initially bare Si(100), with buckled dimers (p(2×2)), after adding 10.2 Cl per nm², one impact of a neutral 25 eV Xe atom, incident along the normal, on a line that passes 1.55 Å from Cl 0.7 Å below the top and 1.81 Å from Cl 1.9 Å below the top, slab at 0 K, at the moment of the greatest force on the projectile
functional: PBEsol on r2SCAN geometries
remark: not checked against measurements; one trajectory, not a mean
potential energy relative to the slab at rest and the projectile at infinity: 3.94 eV